Calculated properties

Si(100)-(2×1) with two H per dimer, one on each dimer atom, reaction TiBr4 → TiBr3* + Br* (opening one of the surface's Si-Si bonds), 1.18 nm² supercell, gas pressure 10 Pa | transition-state theory on HSE06-D3(BJ)//r2SCAN+rVV10 (remark: r2SCAN+rVV10 missed its lab check on sticking probabilities; the product can fall back, so it assumes a further step that takes 1 s; with estimated vibrations) | log10 of the net rate per site in s⁻¹, ignoring competing reactions (150 °C) -14.3 | log10 of the net rate per site in s⁻¹, ignoring competing reactions (250 °C) -14.2 | log10 of the net rate per site in s⁻¹, ignoring competing reactions (350 °C) -14.1 | log10 of the net rate per site in s⁻¹, ignoring competing reactions (450 °C) -14.1
unsaturated bond on a Ga atom bonded to three N atoms, close to the interface of SiO$_2$ on the polar faces of GaN, 0.7 Å into the GaN from interface 1, the Ga face, (0001), of GaN against SiO2, total charge 0, reaction: Ga• + H2O → Ga-OH + H | r2SCAN meta-GGA (remark: one path at one site in one model; the released atom ends up bonded, not free; the end is hardly a minimum; the end differs between HSE06 and r2SCAN; not checked against measurements) | reaction energy (final less initial state) 1.66 eV
Sn_5 on bare β-Mo$_2$N-type tetragonal W$_2$N(001), not reacted with the substrate | RPBE (remark: the same calculation in r2SCAN+rVV10 missed its lab check; the surface is metastable, as it has a lower form; the flat form isn't level) | energy of the heaped or upright form less the flat-lying form 0.96 eV
low-density a-InGaZnO$_4$ model with ρ = 4.75 g·cm⁻³, Ga atom (bonded to 4 O at 1.81 to 1.89 Å) (the highest in coupling of 4 such), quenched sample no. 8, free of defects | LAK on r2SCAN geometries (remark: such values missed their lab check; a learned potential made the glass) | quadrupole coupling C_Q of ⁷¹Ga 19.8 MHz
MgO, Cu$_\text{i}$, q = +1, defect density 1×10²⁰ cm⁻³, without phonon-carrier scattering | r2SCAN + T-matrix and Boltzmann transport (remark: this method missed its lab check on dopants that give free carriers; the defect's scattering is probably a little low; may not be converged in the phonon mesh; rough, as an atom is too loosely held to be harmonic) | lattice thermal conductivity at 200 K 44.6 W/(m K) | lattice thermal conductivity at 400 K 26.8 W/(m K) | lattice thermal conductivity at 600 K 18.6 W/(m K)
isolated GaN(11$\bar{2}$0) slab of 10 cation planes built from the P6_3mc wurtzite phase, H$_2$O uptake: 1 per 29 Å² per face | r2SCAN+rVV10 (remark: not checked against measurements) | effective coordination number in cation layer 1 (counted from the surface, mean of both faces) 3.4 | effective coordination number in cation layer 2 (counted from the surface, mean of both faces) 4.0 | effective coordination number in cation layer 3 (counted from the surface, mean of both faces) 4.0 | effective coordination number in cation layer 4 (counted from the surface, mean of both faces) 4.0 | effective coordination number in cation layer 5 (counted from the surface, mean of both faces) 4.0
three-Ga-backed N dangling-bond trap near the Al2SiO5-on-GaN(0001) interface, 1.3 Å from the Al2SiO5/N-face GaN(000-1) interface (interface 2), on the GaN side | r2SCAN meta-GGA (remark: one site in one model; shallow levels aren't counted) | stable charge with the Fermi level at the VBM of GaN 0.00 e | stable charge with the Fermi level at the CBM of GaN -1 e
fcc Cu(332) with a flat, clean surface, primitive surface cell | PBEsol + Boltzmann transport (remark: the same calculation in r2SCAN missed its lab check) | diffuseness 1 - p of electron scattering (share of drift momentum lost, 0 if specular) 0.321 | added resistivity times thickness per surface of a thick film (averaged over current directions) 3.78 μΩ cm nm | added resistivity times thickness per surface of a thick film (current along [1-10]) 1.90 μΩ cm nm | added resistivity times thickness per surface of a thick film (current along [11-3]) 5.67 μΩ cm nm | diffuseness 1 - p of electron scattering (share of drift momentum lost, 0 if specular) (before relaxation) 0.319 | added resistivity times thickness per surface of a thick film (if it were fully diffuse) 11.77 μΩ cm nm